Calculated properties

compound  space group  case  theory  remark  E_surf [J/m^2]
NbN  I41md  (110) surface, 7.1 Å film  DFT (PBEsol)  -  3.09
Co2Pd(110) slab  I4/mmm  3.7-Å-thick slab  MEAM (force field)  -  2.02
half-Heusler ScPdSb(110) slab  -  6.7-Å-thick slab  DFT (r2SCAN)  -  1.34
MgScAlO4(11-20) slab  R3m  8.2-Å-thick slab  rigid-ion Morse (force field)  -  1.64
Re3N(11-20) slab  P-6m2  4.2-Å-thick slab  PET-OMAD-S (machine-learned potential)  -  3.73
Ta2CS(11-20) slab  R-3m  8.1-Å-thick slab  DFT (r2SCAN)  -  2.15
In3AlP4(11-20) slab  P3m1  6.1-Å-thick slab  PBEsol+D3  doubtful: it includes the strain energy of another functional's geometry  0.88
trigonal Te(0001) slab  P3_221  15.9-Å-thick slab  MACE-MPA-0 (machine-learned potential)  doubtful  0.26
NaTl-type LiCd(111) slab  Fd-3m  7.8-Å-thick slab  DFT (PBE)  -  0.64
KAlF4  I-4m2  (100) surface, 11.0 Å film  DFT (PBE)  -  0.17
MoTi(110) slab  Pm-3m  8.8-Å-thick slab  EAM (force field)  -  1.69
TiAs(11-20) slab  P6_3/mmc  9.1-Å-thick slab  PET-OMat-S (machine-learned potential)  -  1.30
CoAgAl2  P4/mmm  (110) surface, 8.1 Å film  DFT (PBEsol)  -  1.61
Pb3Se2Te(010) slab  C2/c  19.8-Å-thick slab  AM05  doubtful: it includes the strain energy of another functional's geometry  0.36
TiTaGe2Si2  F222  (110) surface, 4.2 Å film  DFT (r2SCAN)  doubtful: it includes the strain energy of another functional's geometry  1.30
Zr2Au(100) slab  I4/mmm  6.6-Å-thick slab  PET-OMAD-S (machine-learned potential)  -  1.79